Relaxed structures from a DFT study of P in place of N at the 180° domain wall on (10-10) in wurtzite AlN

They can include metastable forms and reference structures, such as a clean host or a free molecule. Learned potentials proposed many of the starting structures, and made any amorphous part.

The defect with the wall at one place (Al216N215P), relaxed in r2SCAN+rVV10:
432
Lattice="14.9181 0 0 0 12.4148 0 -0.0006 1.5534 24.2525" pbc="T T T"
N 2.714 2.243 0.939
Al 4.634 2.243 0.945
N 7.686 2.243 0.939
Al 9.605 2.242 0.945
N 12.657 2.243 0.941
Al 14.577 2.243 0.946
N 2.715 5.346 0.939
Al 4.634 5.346 0.945
N 7.686 5.346 0.939
Al 9.605 5.346 0.945
N 12.657 5.346 0.941
Al 14.576 5.345 0.946
N 2.714 8.451 0.938
Al 4.634 8.45 0.944
N 7.686 8.45 0.938
Al 9.605 8.451 0.944
N 12.657 8.451 0.94
Al 14.577 8.451 0.944
N 2.714 11.554 0.939
Al 4.634 11.554 0.944
N 7.686 11.554 0.939
Al 9.605 11.554 0.945
N 12.657 11.554 0.941
Al 14.577 11.554 0.946
N 0.243 0.691 1.81
Al 2.131 0.691 1.799
N 5.217 0.691 1.81
Al 7.104 0.691 1.8
N 10.188 0.691 1.812
Al 12.075 0.691 1.802
N 0.244 3.794 1.81
Al 2.131 3.794 1.799
N 5.217 3.794 1.81
Al 7.104 3.794 1.8
N 10.188 3.794 1.812
Al 12.075 3.794 1.802
N 0.244 6.899 1.805
Al 2.131 6.898 1.796
N 5.218 6.899 1.809
Al 7.104 6.898 1.798
N 10.188 6.898 1.81
Al 12.074 6.898 1.799
N 0.244 10.003 1.809
Al 2.131 10.002 1.798
N 5.217 10.002 1.81
Al 7.104 10.002 1.799
N 10.188 10.002 1.812
Al 12.075 10.003 1.801
N 2.724 0.691 3.596
Al 4.62 0.691 3.604
N 7.696 0.691 3.599
Al 9.592 0.691 3.607
N 12.667 0.691 3.601
Al 14.563 0.691 3.604
N 2.723 3.794 3.597
Al 4.619 3.795 3.604
N 7.696 3.795 3.598
Al 9.591 3.794 3.607
N 12.667 3.794 3.6
Al 14.564 3.793 3.604
N 2.725 6.898 3.592
Al 4.62 6.899 3.602
N 7.696 6.898 3.597
Al 9.591 6.898 3.604
N 12.666 6.899 3.596
Al 14.562 6.899 3.595
N 2.723 10.003 3.596
Al 4.619 10.002 3.604
N 7.696 10.002 3.598
Al 9.592 10.003 3.606
N 12.667 10.003 3.6
Al 14.564 10.003 3.603
N 0.236 2.242 4.49
Al 2.132 2.242 4.483
N 5.21 2.243 4.491
Al 7.106 2.243 4.485
N 10.182 2.243 4.495
Al 12.078 2.242 4.49
Al 2.133 5.348 4.478
N 5.211 5.347 4.489
Al 7.106 5.347 4.484
N 10.18 5.347 4.492
Al 12.076 5.347 4.484
N 0.237 5.35 4.48
N 0.237 8.447 4.48
Al 2.133 8.449 4.478
N 5.211 8.45 4.489
Al 7.106 8.45 4.484
N 10.18 8.45 4.492
Al 12.076 8.45 4.484
N 0.236 11.555 4.49
Al 2.132 11.555 4.483
N 5.21 11.554 4.491
Al 7.106 11.554 4.485
N 10.182 11.554 4.495
Al 12.078 11.554 4.49
N 2.732 2.241 6.277
Al 4.619 2.243 6.288
N 7.702 2.244 6.28
Al 9.59 2.243 6.293
N 12.675 2.243 6.286
Al 14.563 2.242 6.289
Al 4.621 5.349 6.287
N 7.701 5.348 6.279
Al 9.588 5.348 6.291
N 12.673 5.349 6.279
N 2.736 5.351 6.269
Al 14.56 5.354 6.272
N 2.736 8.446 6.269
Al 4.621 8.448 6.287
N 7.701 8.449 6.279
Al 9.588 8.449 6.291
N 12.673 8.449 6.279
Al 14.56 8.443 6.272
N 2.732 11.557 6.277
Al 4.619 11.554 6.288
N 7.702 11.554 6.28
Al 9.59 11.555 6.293
N 12.675 11.554 6.286
Al 14.563 11.555 6.289
Al 2.144 0.691 7.147
N 5.199 0.691 7.148
Al 7.119 0.691 7.144
N 0.237 3.807 7.117
Al 2.156 3.799 7.13
Al 7.12 3.796 7.146
Al 12.088 3.797 7.149
N 0.23 6.899 7.141
Al 2.15 6.899 7.139
Al 7.12 6.899 7.148
Al 12.088 6.899 7.149
N 0.237 9.99 7.117
Al 2.156 9.998 7.13
Al 7.12 10.001 7.145
Al 12.088 10 7.149
N 0.228 0.691 7.154
N 10.173 0.691 7.157
Al 12.093 0.691 7.158
N 5.199 3.796 7.15
N 10.168 3.797 7.151
N 5.2 6.899 7.154
N 10.168 6.899 7.155
N 5.199 10.001 7.15
N 10.168 10.001 7.151
Al 0.322 0.691 9.039
N 2.249 0.691 9.029
Al 5.304 0.691 9.024
N 7.212 0.691 9.02
Al 10.259 0.691 9.036
N 12.185 0.691 9.039
Al 0.321 3.829 8.978
N 2.247 3.804 9.008
Al 5.302 3.803 9.027
N 7.214 3.803 9.023
Al 10.262 3.798 9.03
N 12.179 3.802 9.025
Al 0.323 6.899 9.016
N 2.244 6.899 9.018
Al 5.299 6.899 9.031
N 7.216 6.899 9.026
Al 10.267 6.899 9.035
N 12.185 6.899 9.026
Al 0.321 9.968 8.977
N 2.247 9.993 9.008
Al 5.302 9.994 9.027
N 7.214 9.994 9.023
Al 10.262 9.999 9.03
N 12.179 9.996 9.025
N 14.654 2.294 9.831
N 14.654 11.504 9.831
N 4.734 2.246 9.89
Al 7.776 2.245 9.884
N 9.656 2.247 9.885
Al 2.857 2.253 9.861
Al 12.76 2.252 9.898
N 4.714 5.349 9.902
Al 7.797 5.35 9.892
N 9.682 5.348 9.904
Al 12.763 5.349 9.893
Al 2.828 5.35 9.885
N 14.658 5.357 9.892
Al 2.828 8.447 9.885
N 4.714 8.449 9.902
Al 7.797 8.448 9.892
N 9.682 8.449 9.904
Al 12.763 8.449 9.893
N 14.658 8.441 9.892
Al 2.857 11.545 9.861
Al 12.76 11.546 9.898
N 4.734 11.552 9.89
Al 7.776 11.552 9.884
N 9.656 11.551 9.885
Al 0.44 2.468 11.562
Al 0.44 11.33 11.562
Al 5.296 2.241 11.701
N 7.2 2.243 11.694
N 2.306 2.294 11.66
Al 10.211 2.279 11.68
N 12.081 2.289 11.667
Al 0.341 5.39 11.69
N 2.239 5.356 11.687
Al 5.316 5.354 11.696
N 7.204 5.354 11.69
Al 10.277 5.35 11.701
N 12.17 5.351 11.691
Al 0.341 8.408 11.69
N 2.239 8.441 11.687
Al 5.316 8.444 11.696
N 7.204 8.444 11.69
Al 10.277 8.448 11.701
N 12.17 8.446 11.691
N 2.306 11.504 11.66
Al 10.211 11.519 11.68
N 12.081 11.509 11.667
Al 5.296 11.557 11.701
N 7.2 11.554 11.694
Al 2.854 3.82 12.595
N 4.742 3.807 12.598
Al 7.771 3.804 12.594
N 9.661 3.813 12.601
Al 12.758 3.794 12.58
N 14.664 3.87 12.581
Al 2.827 6.899 12.59
N 4.722 6.899 12.595
Al 7.794 6.899 12.591
N 9.69 6.899 12.595
Al 12.758 6.899 12.589
N 14.657 6.899 12.597
N 14.664 9.928 12.581
Al 2.854 9.978 12.595
N 4.742 9.991 12.598
Al 7.771 9.994 12.594
N 9.661 9.985 12.601
Al 12.758 10.004 12.581
Al 2.765 13.106 12.589
N 4.695 13.106 12.593
Al 7.781 13.106 12.591
N 9.696 13.106 12.593
Al 12.418 13.106 12.591
P 14.635 13.106 12.595
Al 0.336 3.788 14.384
N 2.241 3.792 14.383
Al 5.314 3.806 14.393
N 7.202 3.804 14.39
Al 10.273 3.795 14.386
N 12.179 3.788 14.381
Al 0.331 6.899 14.389
N 2.231 6.899 14.382
Al 5.309 6.899 14.389
N 7.206 6.899 14.386
Al 10.284 6.899 14.387
N 12.181 6.899 14.386
Al 0.336 10.01 14.384
N 2.241 10.006 14.383
Al 5.314 9.992 14.393
N 7.202 9.994 14.39
Al 10.273 10.004 14.386
N 12.179 10.011 14.381
N 2.305 13.107 14.447
Al 5.294 13.107 14.385
N 7.201 13.107 14.386
Al 10.21 13.107 14.429
N 12.083 13.107 14.441
Al 0.438 13.107 14.656
Al 12.76 2.236 15.29
Al 2.855 2.263 15.306
N 4.742 2.255 15.293
Al 7.772 2.252 15.289
N 9.662 2.26 15.296
N 9.695 5.349 15.284
Al 12.769 5.343 15.28
N 14.668 5.345 15.285
Al 2.817 5.35 15.285
N 4.715 5.352 15.287
Al 7.798 5.351 15.284
Al 2.817 8.448 15.285
N 4.715 8.447 15.287
Al 7.798 8.448 15.284
N 9.695 8.449 15.284
Al 12.769 8.455 15.28
N 14.668 8.453 15.285
Al 2.855 11.535 15.306
N 4.742 11.544 15.293
Al 7.772 11.547 15.29
N 9.662 11.539 15.296
Al 12.76 11.562 15.29
N 14.665 2.277 15.366
N 14.665 11.522 15.366
Al 5.313 2.246 17.088
N 7.204 2.245 17.086
Al 10.276 2.247 17.082
N 12.173 2.247 17.086
Al 0.338 2.27 17.137
N 2.239 2.25 17.093
Al 0.333 5.349 17.08
N 2.232 5.348 17.078
Al 5.309 5.35 17.078
N 7.206 5.349 17.076
Al 10.283 5.348 17.076
N 12.18 5.347 17.074
Al 0.333 8.45 17.08
Al 5.309 8.449 17.078
N 7.206 8.45 17.076
N 2.232 8.451 17.078
Al 10.283 8.45 17.076
N 12.18 8.452 17.074
Al 0.338 11.529 17.137
N 2.239 11.549 17.093
Al 5.313 11.552 17.088
N 7.204 11.554 17.086
Al 10.276 11.551 17.082
N 12.173 11.552 17.086
Al 2.826 3.803 17.983
N 4.722 3.8 17.977
Al 7.796 3.799 17.974
N 9.692 3.8 17.976
Al 12.764 3.799 17.978
N 14.662 3.815 18.004
Al 2.821 6.899 17.973
N 4.719 6.899 17.974
Al 7.797 6.899 17.971
N 9.694 6.899 17.972
Al 12.768 6.899 17.97
N 14.665 6.899 17.976
Al 2.826 9.995 17.983
N 4.722 9.999 17.977
Al 7.796 10 17.974
N 9.692 9.999 17.976
Al 12.764 10 17.978
N 14.662 9.984 18.004
Al 2.826 13.107 17.981
N 4.721 13.107 17.976
Al 7.795 13.107 17.975
N 9.691 13.107 17.974
Al 12.764 13.107 17.977
N 14.668 13.107 17.993
Al 0.335 3.804 19.786
N 2.235 3.799 19.773
Al 5.309 3.798 19.769
N 7.207 3.797 19.766
Al 10.28 3.797 19.768
N 12.177 3.798 19.77
Al 0.334 6.899 19.769
N 2.234 6.899 19.766
Al 5.309 6.899 19.766
N 7.207 6.899 19.763
Al 10.281 6.899 19.765
N 12.179 6.899 19.763
Al 0.335 9.995 19.786
N 2.235 10 19.773
Al 5.309 10.001 19.769
N 7.207 10.002 19.766
Al 10.28 10.002 19.768
N 12.177 10.001 19.77
Al 0.336 13.107 19.784
N 2.235 13.107 19.772
Al 5.309 13.107 19.769
N 7.207 13.107 19.767
Al 10.28 13.107 19.767
N 12.179 13.107 19.77
Al 2.827 2.245 20.659
N 4.722 2.245 20.661
Al 7.799 2.244 20.655
N 9.693 2.244 20.66
Al 12.77 2.245 20.657
N 14.666 2.247 20.669
N 4.722 5.349 20.662
Al 7.799 5.349 20.654
N 9.693 5.349 20.661
Al 12.77 5.349 20.657
Al 2.827 5.35 20.659
N 14.665 5.354 20.671
Al 2.827 8.449 20.659
N 4.721 8.45 20.661
N 9.693 8.45 20.661
Al 12.77 8.449 20.657
N 14.665 8.445 20.671
Al 7.799 8.45 20.654
Al 2.827 11.554 20.658
N 4.722 11.554 20.66
Al 7.799 11.555 20.654
N 9.693 11.555 20.66
Al 12.77 11.554 20.657
N 14.666 11.552 20.668
N 7.2 2.244 22.448
N 7.201 5.348 22.448
N 12.171 5.348 22.45
N 7.201 8.451 22.448
N 12.171 8.45 22.45
N 7.2 11.555 22.448
N 12.172 11.555 22.45
Al 0.34 2.245 22.464
N 2.227 2.245 22.451
Al 5.313 2.244 22.458
Al 10.284 2.244 22.458
N 12.172 2.244 22.45
N 2.228 5.349 22.451
Al 5.314 5.348 22.459
Al 10.284 5.348 22.458
Al 0.34 5.35 22.465
Al 0.339 8.449 22.465
N 2.227 8.45 22.451
Al 5.314 8.451 22.459
Al 10.284 8.451 22.458
Al 0.34 11.555 22.464
N 2.227 11.555 22.45
Al 5.313 11.555 22.458
Al 10.284 11.555 22.458
Al 2.812 3.796 23.315
N 4.731 3.796 23.32
Al 7.784 3.796 23.314
N 9.703 3.796 23.32
Al 12.755 3.796 23.316
N 14.675 3.797 23.323
Al 2.813 6.899 23.316
N 4.732 6.899 23.32
Al 7.784 6.899 23.314
N 9.703 6.899 23.321
Al 12.755 6.899 23.317
N 14.675 6.899 23.325
Al 2.812 10.003 23.314
N 4.731 10.003 23.319
Al 7.784 10.003 23.314
N 9.703 10.003 23.32
Al 12.755 10.003 23.315
N 14.675 10.003 23.322
Al 2.812 13.107 23.315
N 4.731 13.107 23.319
Al 7.784 13.107 23.314
N 9.703 13.107 23.32
Al 12.755 13.107 23.316
N 14.675 13.107 23.323

The defect with the wall at one place (Al216N215P), relaxed in r2SCAN+rVV10:
432
Lattice="14.9181 0 0 0 12.4148 0 -0.0006 1.5534 24.2525" pbc="T T T"
N 2.713 2.243 0.938
Al 4.633 2.243 0.943
N 7.686 2.243 0.939
Al 9.605 2.242 0.945
N 12.657 2.243 0.942
Al 14.577 2.242 0.946
N 2.714 5.346 0.937
Al 4.633 5.346 0.943
N 7.686 5.346 0.939
Al 9.605 5.346 0.945
N 12.657 5.346 0.942
Al 14.576 5.345 0.946
N 2.713 8.451 0.936
Al 4.633 8.45 0.942
N 7.686 8.45 0.938
Al 9.605 8.45 0.944
N 12.657 8.451 0.941
Al 14.577 8.451 0.944
N 2.713 11.554 0.938
Al 4.633 11.554 0.943
N 7.686 11.554 0.939
Al 9.605 11.554 0.945
N 12.658 11.554 0.942
Al 14.577 11.554 0.946
N 0.243 0.691 1.811
Al 2.131 0.691 1.799
N 5.217 0.691 1.809
Al 7.105 0.691 1.8
N 10.189 0.691 1.812
Al 12.076 0.691 1.804
N 0.243 3.794 1.811
Al 2.131 3.794 1.798
N 5.217 3.794 1.809
Al 7.104 3.794 1.8
N 10.189 3.794 1.812
Al 12.076 3.794 1.804
N 0.244 6.898 1.806
Al 2.131 6.898 1.795
N 5.218 6.898 1.807
Al 7.104 6.898 1.799
N 10.188 6.898 1.81
Al 12.075 6.898 1.801
N 0.243 10.002 1.81
Al 2.131 10.002 1.797
N 5.217 10.002 1.808
Al 7.104 10.002 1.8
N 10.189 10.002 1.811
Al 12.076 10.002 1.803
N 2.723 0.691 3.595
Al 4.618 0.691 3.601
N 7.697 0.691 3.598
Al 9.592 0.691 3.605
N 12.668 0.691 3.602
Al 14.563 0.691 3.604
N 2.723 3.795 3.594
Al 4.619 3.795 3.601
N 7.697 3.795 3.597
Al 9.591 3.794 3.604
N 12.668 3.794 3.602
Al 14.563 3.794 3.603
N 2.725 6.898 3.59
Al 4.619 6.898 3.599
N 7.697 6.898 3.596
Al 9.591 6.898 3.602
N 12.667 6.898 3.598
Al 14.562 6.899 3.595
N 2.723 10.002 3.593
Al 4.618 10.002 3.601
N 7.697 10.002 3.597
Al 9.591 10.002 3.604
N 12.668 10.003 3.601
Al 14.563 10.003 3.602
N 0.236 2.242 4.491
Al 2.134 2.244 4.484
N 5.211 2.243 4.488
Al 7.11 2.243 4.489
N 10.184 2.243 4.493
Al 12.082 2.242 4.496
Al 2.136 5.349 4.481
N 5.212 5.347 4.488
Al 7.109 5.347 4.488
N 10.182 5.348 4.492
Al 12.079 5.347 4.491
N 0.237 5.35 4.482
N 0.237 8.447 4.482
Al 2.136 8.448 4.481
N 5.212 8.45 4.487
Al 7.109 8.45 4.488
N 10.182 8.449 4.492
Al 12.079 8.45 4.491
N 0.236 11.554 4.49
Al 2.134 11.553 4.484
N 5.211 11.553 4.488
Al 7.11 11.554 4.489
N 10.184 11.554 4.493
Al 12.082 11.555 4.496
N 2.724 2.246 6.275
Al 4.622 2.244 6.28
N 7.701 2.244 6.282
Al 9.598 2.243 6.285
N 12.669 2.242 6.293
Al 14.569 2.243 6.286
Al 4.624 5.349 6.28
N 7.698 5.348 6.281
Al 9.595 5.349 6.284
N 12.666 5.348 6.285
N 2.727 5.352 6.27
Al 14.565 5.354 6.271
N 2.727 8.445 6.27
Al 4.624 8.448 6.279
N 7.698 8.449 6.281
Al 9.595 8.448 6.284
N 12.666 8.449 6.285
Al 14.565 8.444 6.27
N 2.724 11.551 6.275
Al 4.622 11.553 6.28
N 7.701 11.554 6.282
Al 9.598 11.554 6.285
N 12.669 11.555 6.292
Al 14.569 11.554 6.286
N 0.235 0.691 7.18
Al 2.13 0.691 7.157
N 5.215 0.691 7.165
Al 7.104 0.691 7.164
N 10.186 0.691 7.178
Al 12.085 0.691 7.192
N 0.238 3.809 7.152
Al 2.135 3.804 7.156
N 5.215 3.796 7.168
Al 7.106 3.796 7.167
N 10.181 3.798 7.177
Al 12.076 3.796 7.177
N 0.236 6.899 7.171
Al 2.134 6.899 7.165
N 5.212 6.899 7.176
Al 7.106 6.899 7.171
N 10.181 6.899 7.181
Al 12.076 6.899 7.177
N 0.238 9.988 7.152
Al 2.135 9.993 7.156
N 5.215 10.001 7.168
Al 7.106 10.001 7.167
N 10.181 9.999 7.177
Al 12.076 10.001 7.177
N 2.764 0.691 8.934
N 2.755 3.818 8.937
Al 14.566 3.816 8.94
N 2.755 9.979 8.937
Al 14.566 9.981 8.94
Al 4.645 0.691 8.964
N 7.679 0.691 8.963
Al 9.562 0.691 8.962
N 12.682 0.691 9
Al 14.585 0.691 8.999
Al 4.635 3.806 8.967
N 7.691 3.8 8.965
Al 9.576 3.803 8.968
N 12.673 3.792 8.975
N 2.735 6.899 8.957
Al 4.62 6.899 8.973
N 7.703 6.899 8.965
Al 9.589 6.899 8.979
N 12.673 6.899 8.973
Al 14.563 6.899 8.969
Al 4.635 9.991 8.967
N 7.691 9.997 8.965
Al 9.576 9.995 8.968
N 12.673 10.005 8.975
N 5.196 2.248 9.84
Al 7.114 2.247 9.838
N 10.128 2.242 9.822
Al 12.054 2.247 9.848
N 0.299 2.289 9.757
Al 2.217 2.251 9.782
Al 2.158 5.349 9.826
N 10.164 5.345 9.845
Al 12.085 5.346 9.845
N 0.235 5.353 9.835
N 5.202 5.353 9.844
Al 7.12 5.352 9.838
N 0.235 8.444 9.835
Al 2.158 8.448 9.826
N 5.202 8.445 9.844
Al 7.119 8.445 9.838
N 10.164 8.452 9.845
Al 12.085 8.451 9.845
N 0.299 11.508 9.757
Al 2.217 11.546 9.782
N 5.196 11.549 9.84
Al 7.114 11.55 9.838
N 10.128 11.555 9.822
Al 12.054 11.55 9.848
Al 0.439 2.476 11.596
Al 0.439 11.322 11.596
Al 5.275 2.243 11.722
N 7.211 2.245 11.72
N 2.332 2.291 11.664
Al 10.176 2.277 11.703
N 12.065 2.291 11.72
Al 10.257 5.35 11.727
Al 0.331 5.392 11.715
N 2.252 5.356 11.709
Al 5.303 5.356 11.722
N 7.214 5.356 11.716
N 12.174 5.352 11.722
Al 0.331 8.406 11.715
N 2.253 8.442 11.709
Al 5.303 8.442 11.722
N 7.214 8.442 11.716
Al 10.257 8.448 11.727
N 12.174 8.446 11.722
N 2.332 11.507 11.664
Al 10.176 11.521 11.703
N 12.065 11.507 11.72
Al 5.275 11.555 11.722
N 7.211 11.553 11.72
Al 2.862 3.819 12.585
N 4.738 3.808 12.603
Al 7.769 3.807 12.594
N 9.647 3.815 12.606
Al 12.757 3.794 12.58
N 14.654 3.872 12.586
Al 2.833 6.899 12.585
N 4.716 6.899 12.6
Al 7.797 6.899 12.589
N 9.681 6.899 12.6
Al 12.76 6.899 12.587
N 14.649 6.899 12.601
N 14.654 9.925 12.586
Al 2.862 9.979 12.585
N 4.738 9.989 12.603
Al 7.769 9.991 12.594
N 9.647 9.983 12.606
Al 12.757 10.004 12.58
Al 2.779 13.106 12.576
N 4.694 13.106 12.598
Al 7.776 13.106 12.591
N 9.676 13.106 12.599
Al 12.411 13.106 12.603
P 14.614 13.106 12.577
Al 0.336 3.79 14.39
N 2.239 3.791 14.378
Al 5.315 3.806 14.4
N 7.199 3.804 14.394
Al 10.274 3.795 14.391
N 12.177 3.789 14.386
Al 0.332 6.899 14.395
N 2.23 6.899 14.381
Al 5.31 6.899 14.396
N 7.205 6.899 14.388
Al 10.285 6.899 14.393
N 12.18 6.899 14.389
Al 0.336 10.008 14.39
N 2.239 10.007 14.378
Al 5.315 9.992 14.4
N 7.199 9.994 14.394
Al 10.274 10.003 14.391
N 12.177 10.009 14.386
N 2.3 13.106 14.436
Al 5.295 13.106 14.392
N 7.197 13.106 14.391
Al 10.205 13.107 14.435
N 12.075 13.106 14.451
Al 0.433 13.106 14.641
Al 12.755 2.237 15.292
Al 2.85 2.261 15.3
N 4.738 2.254 15.293
Al 7.769 2.252 15.291
N 9.659 2.26 15.298
Al 2.814 5.349 15.282
N 9.694 5.349 15.286
Al 12.766 5.344 15.281
N 14.666 5.345 15.287
N 4.713 5.352 15.288
Al 7.796 5.351 15.285
Al 2.814 8.449 15.282
N 4.713 8.447 15.288
Al 7.796 8.447 15.286
N 9.694 8.449 15.286
Al 12.766 8.455 15.281
N 14.666 8.453 15.287
Al 2.85 11.537 15.301
N 4.738 11.544 15.293
Al 7.769 11.546 15.291
N 9.659 11.538 15.298
Al 12.755 11.561 15.292
N 14.662 2.274 15.36
N 14.662 11.524 15.36
N 2.236 2.249 17.09
Al 5.31 2.246 17.089
N 7.201 2.245 17.088
Al 10.274 2.247 17.084
N 12.171 2.247 17.089
Al 0.336 2.268 17.133
Al 0.332 5.349 17.082
N 2.23 5.347 17.076
Al 5.307 5.35 17.079
N 7.204 5.349 17.078
Al 10.281 5.348 17.078
N 12.179 5.347 17.077
Al 0.331 8.45 17.082
Al 5.307 8.449 17.079
N 7.204 8.45 17.078
N 2.23 8.451 17.077
Al 10.281 8.45 17.078
N 12.179 8.451 17.077
Al 0.336 11.531 17.133
N 2.236 11.549 17.09
Al 5.31 11.553 17.089
N 7.201 11.554 17.088
Al 10.274 11.551 17.084
N 12.171 11.552 17.089
Al 2.824 3.802 17.981
N 4.719 3.8 17.977
Al 7.794 3.799 17.975
N 9.69 3.8 17.977
Al 12.763 3.799 17.979
N 14.66 3.813 18.002
Al 2.82 6.899 17.972
N 4.717 6.899 17.975
Al 7.795 6.899 17.973
N 9.692 6.899 17.973
Al 12.767 6.899 17.971
N 14.664 6.899 17.976
Al 2.824 9.996 17.981
N 4.719 9.999 17.977
Al 7.794 10 17.975
N 9.69 9.999 17.977
Al 12.763 10 17.979
N 14.66 9.985 18.002
Al 2.823 13.107 17.979
N 4.719 13.107 17.976
Al 7.793 13.107 17.976
N 9.689 13.107 17.975
Al 12.762 13.107 17.978
N 14.666 13.107 17.992
Al 0.334 3.804 19.785
N 2.233 3.798 19.771
Al 5.308 3.797 19.769
N 7.205 3.797 19.767
Al 10.278 3.797 19.769
N 12.176 3.798 19.771
Al 0.333 6.899 19.77
N 2.232 6.899 19.765
Al 5.307 6.899 19.767
N 7.205 6.899 19.764
Al 10.28 6.899 19.766
N 12.178 6.899 19.765
Al 0.334 9.995 19.785
N 2.233 10.001 19.771
Al 5.308 10.001 19.769
N 7.205 10.002 19.767
Al 10.278 10.002 19.769
N 12.176 10.001 19.771
Al 0.334 13.107 19.783
N 2.233 13.107 19.771
Al 5.307 13.107 19.769
N 7.205 13.107 19.768
Al 10.279 13.107 19.768
N 12.177 13.107 19.771
Al 2.825 2.245 20.657
N 4.72 2.245 20.66
Al 7.797 2.244 20.655
N 9.692 2.244 20.661
Al 12.769 2.245 20.658
N 14.665 2.246 20.668
N 4.72 5.349 20.661
Al 7.798 5.349 20.655
N 9.692 5.349 20.662
Al 12.769 5.349 20.658
Al 2.826 5.35 20.657
N 14.664 5.353 20.67
Al 2.826 8.449 20.657
N 4.72 8.45 20.661
N 9.692 8.45 20.661
Al 12.769 8.449 20.658
N 14.664 8.446 20.67
Al 7.798 8.45 20.655
Al 2.825 11.554 20.657
N 4.72 11.554 20.66
Al 7.797 11.555 20.655
N 9.692 11.555 20.66
Al 12.769 11.554 20.658
N 14.664 11.553 20.668
N 2.226 2.244 22.45
N 7.199 2.244 22.448
N 2.226 5.348 22.449
N 7.2 5.348 22.448
N 2.226 8.45 22.449
N 7.2 8.451 22.448
N 2.226 11.555 22.449
N 7.199 11.555 22.448
Al 0.339 2.245 22.464
Al 5.312 2.244 22.458
Al 10.284 2.244 22.458
N 12.171 2.244 22.451
Al 0.339 5.35 22.464
Al 5.313 5.348 22.458
Al 10.284 5.348 22.459
N 12.171 5.348 22.451
Al 0.339 8.449 22.464
Al 5.313 8.451 22.458
Al 10.284 8.451 22.459
N 12.171 8.45 22.451
Al 0.339 11.555 22.463
Al 5.312 11.555 22.457
Al 10.284 11.555 22.458
N 12.171 11.555 22.451
Al 2.811 3.796 23.314
N 4.73 3.796 23.319
Al 7.783 3.796 23.314
N 9.703 3.796 23.32
Al 12.755 3.796 23.317
N 14.675 3.797 23.323
Al 2.812 6.899 23.314
N 4.731 6.899 23.319
Al 7.783 6.899 23.315
N 9.702 6.899 23.321
Al 12.755 6.899 23.317
N 14.674 6.899 23.325
Al 2.811 10.003 23.313
N 4.731 10.003 23.318
Al 7.783 10.003 23.314
N 9.702 10.003 23.319
Al 12.754 10.003 23.316
N 14.674 10.003 23.322
Al 2.811 13.107 23.314
N 4.73 13.107 23.318
Al 7.783 13.107 23.314
N 9.702 13.107 23.32
Al 12.754 13.107 23.317
N 14.675 13.107 23.323
